Computed values

The band of the bend of CH bonded to two C and Hf (mixed with the C-C stretch of CH bonded to two C and Hf; the 4th highest in wavenumber of 6 such; 2 modes per cell) at the reacting site after the step Si-H* + Hf(MeCp)2Me(OMe) → Si-Hf(MeCp)2(OMe)* + CH4 on H-passivated Si(100)-2×1 surface made up of H–Si–Si–H dimers (1.2 nm² cell) was studied in DFT (PBEsol) (remark: not checked against measurements; the product may have lower forms), where its infrared intensity (per cell, field normal to the surface) equals 1.5 km/mol.

Within DFT (PBEsol), the band of the Si-O stretch of OH bonded to Si (mixed with the bend of OH bonded to Si; motion of the slab's own bonds; the lower in wavenumber of 2 such; 2 modes per cell) at the reacting site after the step O-H* + MoOCl4 → O-MoOCl3* + HCl on low-cristobalite SiO<sub>2</sub>(101) (single-silanol coverage: 4.9 nm⁻²) (1.6 nm² cell) (remark: not checked against measurements; the product may have lower forms; less sure, as it couples to atoms that were held; rough, from few k-points) is found to have an infrared intensity (per cell, summed over both in-plane directions) of 820 km/mol.

Within DFT (PBEsol), the band of the C-H stretch of CH bonded to two C and Hf (10 modes per cell) at the reacting site after the step O-H* + HfCp2Cl2 → O-Hf(C5H5)2Cl* + HCl on hydroxylated (-111)-oriented monoclinic HfO<sub>2</sub> surface with 2.3 × 10¹⁴ terminal and 2.3 × 10¹⁴ bridging OH per cm² (1.3 nm² cell) (remark: not checked against measurements; the product may have lower forms) is found to have an infrared intensity (per cell, field normal to the surface) of 21 km/mol.

The band of the C-O stretch of CO bonded to W (the lower in wavenumber of 2 such; 2 modes per cell) at the reacting site before the step W(CO)5* → W(CO)4* + CO* (earlier: W(CO)6 dissociates at its bond to CO) on pristine Ru(0001) (1.0 nm² cell) was studied in rev-vdW-DF2 (remark: not checked against measurements), where its infrared intensity (per cell, field normal to the surface) equals 10 km/mol.

Within rev-vdW-DF2, the band of the rock of CH3 bonded to N (the 2nd highest in wavenumber of 3 such; one mode per cell) at the reacting site before the step NMe2* + H* → HNMe2 (earlier: HNMe2 dissociates at a bond to H) on pristine Ir(111) (1.0 nm² cell) (remark: not checked against measurements) is found to have an infrared intensity (per cell, field normal to the surface) of 0.0 km/mol.

Within rev-vdW-DF2, the band of the up-and-down vibration of H bonded to three Rh (4 modes per cell) at the reacting site after the step SiH3* → SiH2* + H* (earlier: SiH4 dissociates at its bond to H) on pristine Rh(111) (1.0 nm² cell) (remark: not checked against measurements; two H had left the Si atom beforehand, which the equation doesn't show; the product may have lower forms) is found to have an infrared intensity (per cell, field normal to the surface) of 0.2 km/mol.

Within DFT (PBEsol), the band of the bend of SiH bonded to Ge and two Si (2 modes per cell) at the reacting site after the step Si2H6(g) → Si2H5* + H* (at the two atoms of one dimer (bare Si and bare Si)) on clean 2×1-reconstructed Si<sub>0.75</sub>Ge<sub>0.25</sub>(001) surface (2.4 nm² cell) (remark: not checked against measurements; the product may have lower forms) is found to have an infrared intensity (per cell, field normal to the surface) of 0.1 km/mol.

The band of the O-H stretch of OH bonded to Ga (the higher in wavenumber of 2 such; one mode per cell) at the reacting site after the step O-H* + SiMe3(NMe2) → O-SiMe3* + HNMe2 on GaAs(110) fully covered with Ga–OH and As–H groups (one adsorbate per top-layer Ga or As) (1.4 nm² cell) was studied in DFT (PBEsol) (remark: not checked against measurements; the product may have lower forms), where its infrared intensity (per cell, field normal to the surface) equals 7.9 km/mol.

The band of the N-H stretch of weakly hydrogen-bonded NH bonded to two Si (one mode per cell) at the reacting site before the step N-H* + N-HfCl3* → (N)2HfCl2* + HCl (earlier: HfCl4 binds at N-H and loses Cl as HCl) on (0001)-oriented β-Si<sub>3</sub>N<sub>4</sub> with 6.0 NH<sub>2</sub> and 6.0 NH surface species per nm² (1.5 nm² cell) was studied in DFT (PBEsol) (remark: not checked against measurements), where its infrared intensity (per cell, field normal to the surface) equals 15 km/mol.

Within DFT (PBEsol), the band of the Ge-H stretch of GeH bonded to Ge and two Si (one mode per cell) at the reacting site before the step O-H* + Hf(NMe2)4 → O-Hf(NMe2)3* + HNMe2 on Si<sub>0.5</sub>Ge<sub>0.5</sub>(100) with OH on the Si atom and H on the Ge atom of every dimer, alternating sides along the row (1.2 nm² cell) (remark: not checked against measurements; one random arrangement of the alloy) is found to have an infrared intensity (per cell, field normal to the surface) of 28 km/mol.

The band of the antisymmetric Mo-O stretch of O bonded to three Mo (the lower in wavenumber of 2 such; one mode per cell) at the reacting site after the step OMe* → O* + CH3* (earlier: OMe is adsorbed alone) on pristine Mo(110) (1.1 nm² cell) was studied in DFT (PBEsol) (remark: not checked against measurements; the product may have lower forms), where its infrared intensity (per cell, field normal to the surface) equals 0.1 km/mol.

Within DFT (PBEsol), the band of the C-H stretch of CH bonded to three C (16 modes per cell) on hydrogen-terminated diamond (111) surface with one H on each surface C (0.9 nm² cell) (remark: not checked against measurements) is found to have an infrared intensity (per cell, field normal to the surface) of 200 km/mol.

Within DFT (PBEsol), the band of the N-C stretch of CH3 bonded to N (mixed with the N-C stretch of CH2 bonded to C and N; C-C stretch of CH3 bonded to C; the highest in wavenumber of 3 such; one mode per cell) at the reacting site after the step N-H* + Hf(NEtMe)4 → N-Hf(NEtMe)3* + HNEtMe on AlN(10-10), with one NH2 on each top Al and one H on each top N (0.9 nm² cell) (remark: not checked against measurements; the product may have lower forms) is found to have an infrared intensity (per cell, field normal to the surface) of 1.9 km/mol.

The band of the antisymmetric stretch of H bonded to two Si (one mode per cell) at the reacting site after the step H* + H* → H2(g) (with both atoms from the first of two neighbouring top atoms that aren't dimerised (SiH-H and SiH-H); each site atom also has an outer H) on H-covered Ge(001)-2×1, with its top layer of Si (2.6 nm² cell) was studied in DFT (PBEsol) (remark: not checked against measurements; the product may have lower forms), where its infrared intensity (per cell, field normal to the surface) equals 2.1 km/mol.

Within r2SCAN+rVV10, the band of the antisymmetric C-H stretch of CH3 bonded to Si (6 modes per cell) at the reacting site before the step O-SiMe3* + ZnEt2 → O-ZnEt* + SiMe3Et (earlier: SiMe3(NMe2) binds at O-H and loses NMe2 as HNMe2) on hydroxylated α-Al<sub>2</sub>O<sub>3</sub>(0001) surface with 15.3 bridging OH groups per nm² (1.4 nm² cell) (remark: not checked against measurements) is found to have an infrared intensity (per cell, field normal to the surface) of 32 km/mol.

The band of the symmetric C-H stretch of CH3 bonded to Si (3 modes per cell) at the reacting site after the step O-H* + SiMe3(NMe2) → O-SiMe3* + HNMe2 on amorphous InGaZnO<sub>4</sub> surface carrying 6.9 × 10¹⁴ OH/cm² (1.2 nm² cell) was studied in DFT (PBEsol) (remark: not checked against measurements; one small patch, and a learned potential made the glass; the product may have lower forms; rough, from few k-points), where its infrared intensity (per cell, summed over both in-plane directions) equals 37 km/mol.